Formula  Symmetry  System  Method  Remark  Surface energy [J/m^2]
rhombohedral CaSrBr₄(11-20) surface  R-3m, rhombohedral  slab thickness = 10.4 Å  PBE  -  0.16
orthorhombic CaTiO3  Pnma  (100) surface, 8.2 Å film  SevenNet-l3i5 (machine-learned potential)  -  0.95
monoclinic Ge₄Si₃C(010) surface  Cm, monoclinic  slab thickness = 9.4 Å  LDA  doubtful: it includes the strain energy of another functional's geometry  1.05
α-AlLiO₂(11-20) surface  R-3m, rhombohedral  slab thickness = 5.7 Å  PBEsol  doubtful: it includes the strain energy of another functional's geometry  2.07
ScZrGa2  Pmmm  (110) surface, 7.2 Å film  PBEsol  -  1.44
MoIr3  Pm-3m  (111) surface, 8.9 Å film  PET-MAD-S 1.6 (machine-learned potential)  -  2.58
MnFePdNi  P4mm  (110) surface, 3.8 Å film  r²SCAN  doubtful: it includes the strain energy of another functional's geometry  1.86
hexagonal Cs₃HBr₂(11-20) surface  P-6m2, hexagonal  slab thickness = 9.8 Å  PBE+D3  doubtful: it includes the strain energy of another functional's geometry  0.25
monoclinic Mo₄Ti₃(110) surface  C2/m, monoclinic  slab thickness = 8.5 Å  optB88-vdW  doubtful: it includes the strain energy of another functional's geometry  2.72
InGaAsSb  R3m  (11-20) surface, 4.4 Å film  MACE-MPA-0 (machine-learned potential)  -  0.38
TiGeSi  F222  (110) surface, 4.3 Å film  PBE  -  1.65
orthorhombic Ga₃PAs₂(100) surface  Imm2, orthorhombic  slab thickness = 6.0 Å  r2SCAN+D3(BJ)-ATM  doubtful: it includes the strain energy of another functional's geometry  0.93